Calculated properties

V₇Ta₆ (R3̄m); PBEsol; E_f -0.07 eV atom⁻¹
HfTi3Mo4N4 (I4mm); MACE-MPA-0 (machine-learned potential); E_f -1.10 eV atom⁻¹
Co₅Mo (P6̄2m); LDA (remark: doubtful: it includes the strain energy of another functional's geometry); E_f 0.00 eV atom⁻¹
Zn₄CdS₂Te₃ (Cm); optPBE-vdW (remark: doubtful: it includes the strain energy of another functional's geometry); E_f -0.60 eV atom⁻¹
PtHfSr (P4/nmm); PBEsol; E_f -0.70 eV atom⁻¹
ScYTe (P4/nmm); r2SCAN; E_f -1.03 eV atom⁻¹
MoNbHf₄C₄N₂ (C2); AM05 (remark: doubtful: it includes the strain energy of another functional's geometry); E_f -0.97 eV atom⁻¹
Ta2W3Mo2 (R-3m); LDA (remark: doubtful: it includes the strain energy of another functional's geometry); E_f -0.12 eV atom⁻¹